{"compound": "ordered Mo0.5W0.5CrNi", "space_group": "#44", "system": "1 + 1 superlattice", "method": "PET-OMat-S (machine-learned potential)", "bulk modulus [GPa]": 242}
{"compound": "FeCoC", "space_group": "#10", "system": "1 + 1 superlattice", "method": "PET-OMat-S (machine-learned potential)", "bulk modulus [GPa]": 231}